compound & system & functional & remark & core-level Zr 3d5/2 binding-energy shift (relative to the substrate's own line) [eV] & initial-state part of the Zr 3d5/2 shift (relative to the substrate's own line) [eV] & final-state (screening) part of the Zr 3d5/2 shift (relative to the substrate's own line) [eV] \\
\hline
bare m-ZrO$_{2}$(-111) surface & surface Zr atom (bonded to 6 O, and to Cl of the adsorbate; 0.9 Å below the adsorbate-free surface's top heavy atom; one of 2 alike) beside intact adsorbed SiCl4, coverage 0.75 per nm² & r2SCAN ΔSCF on r2SCAN+rVV10 geometries & its lab check passed, but had no case like this; at best metastable, as a reacted form is lower; less sure for a transition metal in a compound & 0.11 & 0.08 & 0.03 \\